| compound | symmetry | case | method | result |
|---|---|---|---|---|
| anti-Ruddlesden-Popper Ca4P2O | - | - | DFT (PBEsol) | cell volume per atom 21.2 Å³ per atom |
| L12 Pd3Sn | Pm-3m | +1% biaxial strain in the (110) plane | r2SCAN meta-GGA | min. optical phonon freq. at Γ (imag. as negative) 98.61 cm^-1 |
| Ba2HfS2Se2 | I4/mmm | - | PET-OMat-S (machine-learned potential) | elastic stiffness c44 18.06 GPa; Poisson's ratio (Hill) 0.279; polycrystalline P-wave velocity 4.015 km s⁻¹; shear sound speed (polycrystalline) 2.222 km s⁻¹; Debye characteristic temperature from elastic data 239.2 K |
| SiGe4C | P3m1 | at 6 GPa | r2SCAN meta-GGA | cell volume per atom 17.7 Å³ per atom |